DFT results

Crystal; Case; Theory; Remark; Result
gallium arsenide; substitutional nitrogen on the arsenic site, defect charge q = 0, n_def = 1 × 10^20 cm^-3, T = 300 K, RTA solution; r2SCAN + T-matrix and Boltzmann transport; this method missed its lab check; "frequency at which the cumulative κ_L reaches 50% of its total 1.5 THz; phonon MFP at 50% thermal conductivity accumulation 280 nm"
an isolated pair of neutral Mn and Sn atoms; lowest electronic state found, classical scattering by the repulsive part of the potential, by centre-of-mass energy; scalar-relativistic Hartree-Fock; not checked against measurements; "diffusion cross-section Q⁽¹⁾ at E = 100 eV 4.70 Å²; diffusion cross-section Q⁽¹⁾ at E = 300 eV 2.82 Å²; diffusion cross-section Q⁽¹⁾ at E = 1000 eV 1.46 Å²; diffusion cross-section Q⁽¹⁾ at E = 3000 eV 0.771 Å²"